| crystal | space group | case | theory | remark | result |
|---|---|---|---|---|---|
| post-perovskite MgSiO$_3$ | - | arsenic on the silicon site (AsSi), on 1 of 12 sublattice sites | DFT-PBEsol | - | net spin moment of the cell 1 μB; largest spin moment on one atom 0.233 μB |
| LuAlHF$_5$ | No. 107 | - | DFT-r2SCAN | doubtful: the cell and its end members may not have kept one structure | energy of mixing from LuAlF6 and LuAlH6 in the Fm-3m structure 3.291 meV/atom |
| Ca-Mg-Y compound Ca$_3$Mg$_4$Y$_2$ | - | slab cut parallel to the (0001) plane, roughly 10 angstroms thick, using the ordered phase's crystallographic axes, outermost calcium atoms replaced by barium | LDA (VWN) | - | density of states within about 0.2 eV of the Fermi level 1.244 states/eV per atom |
| Ga2Si2O7 | P21/c | - | evGW@r2SCAN | - | calculated widest gap near the Fermi level 7.490 eV; calculated gap between filled and empty levels 7.490 eV |
| Fr2NiH3F | Fmm2 | - | DFT-PBEsol | doubtful | hole mass (harmonic mean over directions) 6.072 m_e |
| InMn2GaO6 | R3 | - | PBE0-1/3 | doubtful | calculated widest gap near the Fermi level 2.845 eV |
| B$_2$Al$_3$N$_5$ | No. 44 | - | DFT-r2SCAN | - | electron effective mass 0.39 m_e |
| FeO₃Tl | R3̄ | - | DFT-PBEsol | not the ground state | density of states within about 0.4 eV of the Fermi level 0.464 states/eV per atom; spin polarisation near the Fermi level -33.80 %; largest spin moment on one atom 1.841 μB |
| Nb-Rh-Co compound Nb$_2$RhCo$_2$ | No. 127 | - | DFT-r2SCAN | - | density of states within about 0.4 eV of the Fermi level 0.839 states/eV per atom |
| orthorhombic Cu$_2$GeSe$_3$ | No. 44 | gold on the germanium site (AuGe), on 1 of 5 sublattice sites | GAM | - | density of states within about 0.4 eV of the Fermi level 0.332 states/eV per atom |
| FeCo4Ga5 | P4/mmm | - | DFT-r2SCAN | - | density of states within about 0.2 eV of the Fermi level 0.513 states/eV per atom; spin polarisation near the Fermi level 28.01 %; largest spin moment on one atom 1.757 μB |
| strontium nickel hydride SrNiH$_6$ | No. 166 | (11-20) face, slab thickness = 11.6 Å | HSEsol+SOC | doubtful: it includes the strain energy of another functional's geometry | surface energy 0.64 J/m2 |
| Ga$_3$BNP$_3$ | No. 38 | neutral gallium-on-boron antisite defect (GaB), periodic cell with 48 atoms | MN12-SX | - | calculated widest gap near the Fermi level 0.509 eV; calculated gap between filled and empty levels 0.509 eV |
| vanadium molybdenum fluoride VMoF$_6$ | No. 148 | - | DFT-HSE06 | - | formation energy -2.97 eV/atom |
| Cd$_3$Zn$_3$Te$_2$S$_2$Se$_2$ | No. 8 | - | DFT-HSE06 | - | mean distance from S to its 4 nearest neighbours 2.486 Å; mean distance from Te to its 4 nearest neighbours 2.700 Å |
| zirconium titanium tungsten silicide Zr$_3$TiWSi$_3$ | No. 188 | hafnium on the zirconium site (HfZr), on 1 of 12 sublattice sites | DFT-PBEsol | - | substitution energy 0.09 eV |